According to r2SCAN, a (110)-oriented surface of cubic lutetium aluminium garnet [Ia-3d] (terminated by a half layer of Al, with O beneath, from the bulk band edges) has an ionization potential of 7.29 eV.

At the r2SCAN level, a (100)-oriented surface of monoclinic dysprosium(III) oxide (terminated by a half layer of O, with DyO beneath, from the bulk band edges) (remark: 4f levels left out) shows an ionization potential of 6.56 eV.

According to HSE06, a (110)-oriented surface of monoclinic V3Ga2MgO8 [C2/m] (Ga-terminated, with 4 O beneath, from the bulk band edges) has an ionization potential of 5.47 eV.

According to r2SCAN, a (100)-oriented surface of tetragonal ordered Cd0.5Zn0.5S [P-4m2] (ZnS-terminated, with CdS beneath, from the bulk band edges) has an ionization potential of 6.31 eV.

At the r2SCAN level, a (110)-oriented surface of monoclinic Ga2BaSi2O8 [C2/c] (O-terminated, with Si beneath, from the bulk band edges) shows an ionization potential of 7.73 eV.

According to HSE06, a (011)-oriented surface of chekhovichite (Bi2Te4O11) (O-terminated, with BiTeO, O and TeO beneath, from the bulk band edges) has an ionization potential of 6.29 eV.

According to r2SCAN, a (100)-oriented surface of orthorhombic barium difluoride (F-terminated, with F and 2 Ba beneath, from the bulk band edges) has an ionization potential of 7.88 eV.

At the HSE06 level, a (021)-oriented surface of monoclinic palladium(II) selenate [C2/c] (O-terminated, with a half layer of Pd and Se beneath, from the bulk band edges) shows an ionization potential of 8.16 eV.

At the HSE06 level, a (110)-oriented surface of cubic lutetium(III) oxide (Lu4O6-terminated, with O beneath, from the bulk band edges) shows an ionization potential of 5.90 eV.

At the r2SCAN level, a (001)-oriented surface of tetragonal Bi2TbO4Br [P4/mmm] (terminated by a half layer of Br, with Bi beneath, from the bulk band edges) (remark: 4f levels left out) shows an ionization potential of 7.02 eV.

According to HSE06, a (01-18)-oriented surface of rhombohedral ordered Hg0.5Cd0.5Se0.5S0.5 [R3m] (HgCdSeS-terminated, with HgCdSeS beneath, from the bulk band edges) has an ionization potential of 5.82 eV.

At the r2SCAN level, a (110)-oriented surface of skutterudite iridium triarsenide (terminated by 2 As, with Ir2As2 beneath, from the bulk band edges) shows an ionization potential of 4.58 eV.